ruthenium iridium sulfide RuIrS4 (P21/c, No. 14) by r²SCAN -> crystallographic density Dx 7.689 g/cm3, mean distance to the closest neighbouring atom 2.335 Å, a 5.667 Å, unit-cell parameter b 5.666 Å, lattice constant c 5.671 Å, lattice angle β of the conventional cell 90.52 degrees
lanthanum scandium lutetium sulfide LaScLu2S6 (Pmn21, No. 31) by r²SCAN -> crystallographic density Dx 5.269 g/cm3, mean distance to the closest neighbouring atom 2.641 Å, a 9.821 Å, unit-cell parameter b 7.116 Å, lattice constant c 6.548 Å, average distance from La to its 6 nearest neighbors 2.965 Å
hafnium zirconium titanium nitride HfZrTi4N6 (Cm, No. 8) by r²SCAN -> crystallographic density Dx 7.263 g/cm3, mean distance to the closest neighbouring atom 2.113 Å, a 9.738 Å, unit-cell parameter b 4.367 Å, lattice constant c 6.172 Å, lattice angle β of the conventional cell 108.2 degrees
Ca2RuCuZn6 (C2/m) by r²SCAN -> crystallographic density Dx 5.388 g/cm3, mean distance to the closest neighbouring atom 2.509 Å, a 10.79 Å, unit-cell parameter b 6.253 Å, lattice constant c 6.835 Å, lattice angle β of the conventional cell 121.6 degrees
NaSbSeS (P2/m) by HSE06 -> crystallographic density Dx 4.385 g/cm3, mean distance to the closest neighbouring atom 2.831 Å, a 6.969 Å, unit-cell parameter b 4.023 Å, lattice constant c 7.290 Å, lattice angle β of the conventional cell 108.6 degrees
Hf4Pd2AgAu5 (I4mm) by r²SCAN -> crystallographic density Dx 15.65 g/cm3, mean distance to the closest neighbouring atom 2.832 Å, a 4.967 Å, lattice constant c 17.37 Å, average distance from Au to its 10 nearest neighbors 2.886 Å, average distance from Ag to its 10 nearest neighbors 2.894 Å
Fe-Pb compound FePb (P6/mmm, No. 191) by GGA-PBEsol -> crystallographic density Dx 11.41 g/cm3, mean distance to the closest neighbouring atom 2.716 Å, a 5.379 Å, lattice constant c 4.583 Å, average distance from Pb to its 6 nearest neighbors 2.742 Å
calcium cobalt nickel oxide Ca4CoNiO6 (C2/m, No. 12) by GGA-PBEsol -> crystallographic density Dx 4.321 g/cm3, mean distance to the closest neighbouring atom 2.011 Å, a 4.893 Å, unit-cell parameter b 12.06 Å, lattice constant c 4.893 Å, lattice angle β of the conventional cell 95.60 degrees
Ti3FeCoIr (I4/mmm) by r²SCAN -> crystallographic density Dx 8.975 g/cm3, mean distance to the closest neighbouring atom 2.604 Å, a 4.284 Å, lattice constant c 18.17 Å, average distance from Ir to its 13 nearest neighbors 2.792 Å, average distance from Co to its 13 nearest neighbors 2.791 Å
Sr2ZnNP (P21/m, No. 11) by GGA-PBEsol -> crystallographic density Dx 4.478 g/cm3, mean distance to the closest neighbouring atom 2.252 Å, a 6.749 Å, unit-cell parameter b 3.919 Å, lattice constant c 8.411 Å, lattice angle β of the conventional cell 107.8 degrees
Pt5PdTe6S6 (Cm, No. 8) by r2SCAN+D3(BJ) -> crystallographic density Dx 8.593 g/cm3, mean distance to the closest neighbouring atom 2.525 Å, a 6.546 Å, unit-cell parameter b 11.34 Å, lattice constant c 10.84 Å, lattice angle β of the conventional cell 101.6 degrees
Mn-Fe-Pd-Ni compound Mn3FePdNi5 (Pmm2, No. 25) by GGA-PBEsol -> crystallographic density Dx 8.852 g/cm3, mean distance to the closest neighbouring atom 2.478 Å, a 2.637 Å, unit-cell parameter b 3.351 Å, lattice constant c 13.18 Å, average distance from Fe to its 12 nearest neighbors 2.522 Å
Y-Co-Ni-Sn compound YCo2Ni2Sn6 (Fmm2, No. 42) by r²SCAN -> crystallographic density Dx 8.213 g/cm3, mean distance to the closest neighbouring atom 2.566 Å, a 9.447 Å, unit-cell parameter b 9.468 Å, lattice constant c 9.371 Å, average distance from Co to its 8 nearest neighbors 2.617 Å
Fe-Pd-Co-Ni compound Fe6Pd8CoNi (Cmmm, No. 65) by GGA-PBEsol -> crystallographic density Dx 10.35 g/cm3, mean distance to the closest neighbouring atom 2.633 Å, a 5.320 Å, unit-cell parameter b 14.79 Å, lattice constant c 5.322 Å, average distance from Ni to its 12 nearest neighbors 2.640 Å
lithium scandium indium telluride Li2ScInTe4 (Fdd2, No. 43) by HSE06 -> crystallographic density Dx 5.413 g/cm3, mean distance to the closest neighbouring atom 2.914 Å, a 13.71 Å, unit-cell parameter b 14.48 Å, lattice constant c 8.459 Å, average distance from Sc to its 6 nearest neighbors 2.934 Å
Hf-Fe-Co-Ni compound Hf2FeCo3Ni3 (P1, No. 1) by r²SCAN -> crystallographic density Dx 11.06 g/cm3, mean distance to the closest neighbouring atom 2.434 Å, a 4.670 Å, unit-cell parameter b 4.711 Å, lattice constant c 6.225 Å, average distance from Co to its 8 nearest neighbors 2.513 Å